First-principles data

1. Ti$_5$In (space group #189): SevenNet-l3i5 (machine-learned potential) atomic volume 18 Å^3/atom
2. PdMgSn (space group #216): hybrid DFT (HSE06) atomic volume 21 Å^3/atom